Computed values

compound  space group  system  theory  remark  result
polar o-Hf0.5Zr0.5O2 co-doped on the cation sublattice with Al (6.25%) and Ta (6.25%)  -  ε = -2% (biaxial), (001) film, Hf14Zr14Al2Ta2O64 SQS supercell, uniform P reversal, spacer and polar layers trading places  PBEsol  the same calculation in r2SCAN+rVV10 missed its lab check; real films switch at far lower fields  E_c,int from the path's maximum slope, forward direction 14.3 MV/cm; backward-switching intrinsic E_c, from the steepest gradient of the energy–polarization path 12.6 MV/cm
a Ga dangling bond (backed by three N) with added SH near the interface of SiO2 on the polar faces of Al0.25Ga0.75N  -  0.6 Å into the Al0.25Ga0.75N from interface 1, the metal face, (0001), of Al0.25Ga0.75N against SiO2  HSE06  one site in one model; shallow levels aren't counted; a lower structure may be missing; the passivant also bonds to other atoms; the passivant doesn't stay bonded at the defect; the defect moves or rebonds away from this site; a nearby site is lower; a lower state of another sort isn't counted; its depth differs with its charge  stable defect charge at E_F − E_V = 0, with E_V that of Al0.25Ga0.75N 2 e; most stable defect charge when the Fermi energy is at the bottom of the Al0.25Ga0.75N conduction band 0.00 e
a Ga dangling bond (backed by three As) near the interface of Al2O3 on In0.5Ga0.5As(110)  -  1.2 Å into the In0.5Ga0.5As from interface 1, the upper (110) face of In0.5Ga0.5As against Al2O3, total charge 0, reaction: Ga-H + H′2 → Ga-H′ + HH′  HISS  one path at one site in one model; not checked against measurements  energy of the reaction's starting structure, taking the isolated uncharged passivated site plus H2 in vacuum as zero 0.59 eV; energy at the top of the reaction barrier, taking the isolated uncharged passivated site plus H2 in vacuum as zero 1.39 eV; energy of the final state with respect to the neutral passivated site alone and a free H2 molecule 0.17 eV
InGaZnO4  P2/m  fluorine-on-oxygen substitution next to a lithium-on-zinc substitution, ordered cation arrangement, O site bonded to 3 In and 1 Zn at 2.12 Å on average, net magnetization 2 μB (q = +2), 1 μB (q = +1)  HSE06  one charge would lose its carrier to a band; from an extrapolated curve; such values missed their lab check  relaxation energy in charge state +2, from the equilibrium geometry of charge state +1 0.89 eV; Huang-Rhys parameter for charge state +2, from the relaxed geometry of charge state +1 27
monoclinic Ga2O3  -  chlorine-on-oxygen substitution next to a zinc-on-gallium substitution, charge +1, spin 1/2, on the Ga site with 4 O at a mean 1.84 Å and the O site with 3 Ga at a mean 1.91 Å, about C1 symmetry, nucleus: Ga with 6 O at 1.92 to 2.08 Å, 2.01 Å from the atom with the most spin  HSE06  the isotropic part lacks core polarization  gallium-69 hyperfine parameter along the principal axis of weakest coupling -47.8 MHz; ⁶⁹Ga principal hyperfine coupling constant (second largest in magnitude) -48.1 MHz; ⁶⁹Ga principal hyperfine coupling constant (largest in magnitude) -48.4 MHz
the reaction HCOOH* → CHOH* + O* on Mo(321) precovered with 1.2 C6H6 per nm²  -  1.67 nm² cell  harmonic transition-state theory on optB88-vdW//rev-vdW-DF2  the same calculation in rev-vdW-DF2 missed its lab check on clean surfaces' barriers; any barrier to entering the layer is left out  log10 of the reactive sticking probability at 300 °C, assuming no blocking by the layer 0.0
GaAs  F-43m  Mn on Ga's site at the Ga core of the perfect 60° dislocation, Burgers vector 1/2⟨110⟩, line along ⟨110⟩, glide plane (111), core structure: glide set, with a 5/7 ring and a single period, one defect per 16.0 Å of line  HSE06 on r2SCAN geometries  the same calculation in r2SCAN missed its lab check in Si  dislocation binding energy of the defect with charge 0, positive if attractive 0.63 eV
B solute at the fcc Cu Σ3 (112)[1-10] STGB  -  interstitial, 1.6 solute atoms/nm²  LAK + Landauer transport  the same calculation in r2SCAN missed its lab check on pure metals' clean boundaries; may not be converged  change in specific resistance relative to the clean grain boundary 0.124 fΩ m²; area-normalized resistance 0.233 fΩ m²; average electron reflection coefficient 20.8 %; Landauer G/A 0.8905 ×10¹⁵ S/m²